First-principles data

r2SCAN+D3(BJ) predicts that MgAl₂O₄ spinel has an orientationally averaged effective hole mass (harmonic average) of 2.656 mₑ.

PBEsol gives Sc3In2AlN6 in C2/m (-0.8% biaxial strain in the (001) plane) an orientationally averaged effective hole mass (harmonic average) of 0.708 mₑ, a strain energy of 1.861 meV atom⁻¹ and an average in-plane stress (σ_xx + σ_yy)/2 (tensile > 0) of -3.197 GPa.